r²SCAN+rVV10 predicts that Ti$_{\mathrm{Al}}$ (site 2 of 3) in ordered In$_{0.25}$Ga$_{0.375}$Al$_{0.375}$P in Pm, no. 6 (1 in every 6 substituted) has a total spin magnetic moment of the cell of 1 μB and a largest atomic spin magnetic moment of 0.771 μB.
r²SCANh predicts that Mn$_{\mathrm{i}}^{0}$ in Rb$_{2}$Mn$_{3}$S$_{4}$ in C2/m, no. 12 (supercell of 36 atoms) (remark: not the ground state) has a total spin magnetic moment of the cell of 63 μB and a largest atomic spin magnetic moment of 4.413 μB.
r²SCAN+D4 gives As$_{\mathrm{Te}}$ (site 2 of 2) in Cd$_{7}$S$_{2}$Se$_{3}$Te$_{2}$ in Cm, no. 8 (1 in every 6 substituted) (remark: doubtful: the smearing may have much effect on the result) a total spin magnetic moment of the cell of 0.000 μB and a largest atomic spin magnetic moment of 0.000 μB.
LDA gives As$_{\mathrm{O}}$ in ilmenite-type MgTiO$_{3}$ (1 in every 24 substituted) a total spin magnetic moment of the cell of 1 μB and a largest atomic spin magnetic moment of 0.733 μB.